Simulation summary

Crystal	Space group	Method	Formation energy per atom [eV/atom]
monoclinic Sc₄Y₃N₇	C2/m	PBE	-1.79